Simulation summary

| Compound | Symmetry | System | Functional | Result | experiment |
|---|---|---|---|---|---|
| CsAl2Ti4N3 | No. 147 | no spin | r²SCAN+rVV10 | density ρ 3.28 g/cc; crystal binding energy relative to isolated atoms 5.49 eV/atom; DOS at E_F 0.537 per eV per atom | - |
| Sc3InO6 | No. 148 | - | HSE06 | ΔE_f -3.15 eV/atom | - |
| Rh2NbGa | No. 139 | - | r2SCAN | ΔE_f -0.69 eV/atom | - |
| HgAuTeI | No. 51 | - | HSE06+D3 | ΔE_f -0.11 eV/atom | - |
| ScNi3Cu2(01-15) slab | No. 160 | no spin | r2SCAN | specific surface energy 2.06 J/m² | - |
| TaNiB2(150) slab | No. 63 | no spin | PBEsol | specific surface energy 2.92 J/m² | - |
| AgMg6AlSn8(BO3)16 | No. 148 | - | r2SCAN | high-frequency dielectric constant ε_∞ (r2SCAN) 3.28 | - |
| Rh3PdIn4(321) slab | No. 229 | - | r²SCAN+rVV10 | specific surface energy 1.50 J/m² | - |
| Zr7Nb2N9 | Fm-3m | - | r2SCAN | volume per atom 11.8 Å3/atom | - |
| CsRbHf4Zr4N10 | No. 51 | - | r²SCAN+rVV10 | magnetization M 0.00 μ_B/atom | - |
| KGdRu3Si2As | No. 129 | - | r2SCAN | density ρ 6.01 g/cc; decomposition energy ΔE_d (compound minus competing phases) 18 meV/atom; crystal binding energy relative to isolated atoms 5.26 eV/atom; DOS at E_F 0.40 per eV per atom | - |
| Bi3Al5O12 | No. 230 | - | r2SCAN | density ρ 6.86 g/cc; decomposition energy ΔE_d (compound minus competing phases) 59 meV/atom; crystal binding energy relative to isolated atoms 5.46 eV/atom | - |
| BaMg2Au4 | I4/mmm | - | r2SCAN | volume per atom 21.6 Å3/atom | - |
| Y2AsN | Pmmn | - | a learned potential, on a structure that the potential relaxed and DFT didn't | MLIP-relaxed volume (no DFT relaxation) 20.24 Å3/atom; MLIP formation energy (MLIP-relaxed structure, no DFT relaxation) -1.711 eV/atom; ML-potential decomposition energy (negative if stable, structure relaxed by the potential and not by DFT) 143 meV/atom | - |
| Sr2AuO3 | C2/m | - | r2SCAN | bulk modulus B 89 GPa | - |
| GdLu7Mo11O44(SO4) | P1 | - | HSE06 | calculated bandgap 5.35 eV | - |
| BaPbCdF6 | No. 156 | element: F, temperature: 800, vacancies: 0 | PET-MAD corrected by r²SCAN+U, by classical dynamics | log₁₀ F tracer diffusivity (or upper bound) in the defect-free crystal at 800 K from MD with a DFT-corrected potential -5.17 cm²/s; logarithm of the fluorine ion conductivity (or its upper limit) in the pristine crystal at 800 K 0.08 log₁₀ of S/cm; F diffusion activation energy E_a (pristine crystal, MD with a DFT-corrected MLIP) 0.34 eV | - |
| Ni2Pt9CuZn3Al(201) slab | No. 47 | - | r2SCAN | specific surface energy 1.83 J/m² | - |
| Ti10O19 | No. 2 | - | r2SCAN | density ρ 4.27 g/cc; decomposition energy ΔE_d (compound minus competing phases) 4 meV/atom; crystal binding energy relative to isolated atoms 6.77 eV/atom; DOS at E_F 0.24 per eV per atom | Ti10O19 (phase not stated): cohesive energy = 6.5508 eV per atom (0 K) |
| MgGa2GeN4 | I-42m | - | HSE06 | calculated smallest direct gap 3.43 eV | - |
| RuSiAsP | No. 26 | - | PBEsol | volume per atom 16.0 Å3/atom | - |
| BaSc4GeN3 | No. 63 | - | r2SCAN | site magnetic moment (max.) 0.10 μB; magnetisation μ_0M 0.07 T; magnitude of the spin polarisation of the Fermi-level density of states 47 % | - |
| Ca2ZnHfO5 | No. 62 | - | r2SCAN | volume per atom 13.3 Å3/atom | - |
| Rb2Ce2Ti3O10 | No. 64 | - | HSE06 | calculated bandgap 1.97 eV | - |